r²SCAN gives Ta4Mo9Sb2As2 (C2/m) (spin-unpolarized) a calculated E_gap of 0.00 eV. r²SCAN gives ScBe4C2N (R3m) a calculated E_gap of 0.75 eV. r²SCAN+rVV10 predicts that Ba3ScRuSbO4 (P4/nmm) has a calculated E_gap of 0.00 eV. G0W0 with spin-orbit coupling predicts that Ca3GeSe2S2 (Pmn21) has a calculated E_gap of 1.38 eV. HSE06 with spin-orbit coupling gives InAl3Sb4 (Pmn21) a calculated E_gap of 1.18 eV. an optimally tuned hybrid with spin-orbit coupling predicts that GeSeS (C2/c) has a calculated E_gap of 3.35 eV. HSE06 predicts that MnRh2Ga2Al2 (P4mm) has a calculated E_gap of 0.00 eV. HSE06 predicts that Bi2B3Br3 (P1) has a calculated E_gap of 2.10 eV. r²SCAN+rVV10 gives InTaF8 (Cmmm) a calculated E_gap of 4.67 eV. evGW0 gives Na2Se (P63/mmc) a calculated E_gap of 4.06 eV. HSE06 predicts that CaLaAl2O5F (Pmma) has a calculated E_gap of 5.67 eV. HSE06 predicts that LiMg2InTe4 (I-42m) has a calculated E_gap of 2.68 eV.